Simulation summary

When undoped RbBr (rocksalt, Fm-3m) is measured, the band gap is 7.4 eV.
Q: What does HSE06+D3(BJ) give for S(Br) in rock-salt rubidium bromide (12.5% S substitution)?
A: The calculated widest gap near the Fermi level is 2.879 eV, the calculated gap between filled and empty levels is 1.439 eV, the net spin moment of the cell is 1 μB and the largest spin moment on one atom is 0.515 μB.

Task: estimate the PBE0@PBE result for the (100) surface of ZnCl2 (Pna21) (6.4 Å film).
Answer: calculated smallest direct gap 6.703 eV